Simulation summary

| crystal | symmetry | method | theoretical band gap E_g [eV] |
|---|---|---|---|
| Sr2CdAs2 | Cmc2_1, #36 | HSE06 with spin-orbit coupling | 1.19 |
| CsNaSbClF6 | Cmc2_1, #36 | r2SCAN | 4.32 |
| NaRh3O6 | Cmcm, #63 | r2SCAN | 0.00 |
| TaRuTe4 | C2/m, #12 | r2SCAN | 0.00 |
| NaLi2SF | P3m1, #156 | HSE06 | 4.13 |
| Mg6FeRh3B20 | Pm, #6 | r2SCAN | 0.00 |
| GeSi17C18 | Pm, #6 | HSE06+D3 | 3.11 |
| Li2VS2 | P-3m1 | HSE06 | 3.60 |
| SrCa3Lu8O16 | P-4m2 | HSE06 | 5.25 |
| LiHgCd3InTe2Se4 | P-42_1m, #113 | r2SCAN | 1.05 |
| Bi2AlRhO6 | R3, #146 | HSE06 | 2.95 |
| Rb2BeSiTe2Se2 | Fdd2, #43 | HSE06 | 2.49 |